{"formula": "Pt7Pd", "sg": "Fm-3m", "case": "+1.5% biaxial strain in the (001) plane", "xc": "GFN1-xTB (tight binding)", "volume [Å3/atom]": 17.1}
{"formula": "CaB2F8", "sg": "P-3m1", "case": "+0.8% biaxial strain in the (0001) plane", "xc": "rev-vdW-DF2", "lattice constant a [Å]": 5.683, "c-axis length [Å]": 4.897, "ρ_calc [g/cm3]": 2.590, "average nearest-neighbor distance ⟨dNN⟩ [Å]": 1.487, "shortest B–neighbor distance in the first coordination shell [Å]": 1.374, "maximum distance from B to its first-shell neighbors [Å]": 1.432}
{"formula": "MgBiSeS", "sg": "R3m", "xc": "DFT-LDA", "electronic density of states near the Fermi level (within about 0.2 eV) [states/eV per atom]": 0.338, "Fermi velocity averaged over the Fermi surface [10⁵ m/s]": 5.754}
{"formula": "BaMgZn5P2", "sg": "P4/mmm", "xc": "HSE06 hybrid DFT", "remark": "doubtful: it includes the strain energy of another functional's geometry", "formation energy per atom [eV per atom]": -0.32}